Simulation summary

compound; space group; case; theory; result
La2Pd2O3N; Fmmm; on the lattice of La2Ni2O3N; MACE-MPA-0 (machine-learned potential); lowest zone-center optical phonon frequency (negative if imaginary) -227.7 cm^-1
scandium orthoniobate (ScNbO4); Cmc2_1; +0.8% biaxial strain in the (001) plane; PET-MAD-S 1.6 (machine-learned potential); lowest zone-center optical phonon frequency (negative if imaginary) -29.23 cm^-1
VGeO4; I-4; -3% uniaxial strain along [001], other dimensions held; HISS; lowest zone-center optical phonon frequency (negative if imaginary) 130.6 cm^-1
MgCd2Te3; Cmc2_1; -0.75% uniaxial strain along [001]; r2SCAN meta-GGA; "lowest zone-center optical phonon frequency (negative if imaginary) 30.77 cm^-1; mean electronic dielectric constant ε_∞ 6.345; static refractive index n(0) averaged over directions 2.519"